DFT results

an extra Zn atom in amorphous Si2N2O, mean over cells' lowest sites / DD-PBE0 on r²SCAN geometries (remark: not checked against measurements; a learned potential made the glass; the guest binds to a flaw of the glass in some cells) / (2+/0) thermodynamic transition level above the valence band edge 2.40 eV
niobium (Im3̄m), Al_Nb at the 1/2⟨111⟩ edge dislocation, 1/2⟨111⟩(110) slip system, dislocation line along ⟨112⟩, one defect every 8.0 Å along the dislocation / GGA-PBEsol / shortest interatomic distance to Al in the bulk crystal 2.85 Å / Löwdin atomic charge on Al (bulk) -0.60 e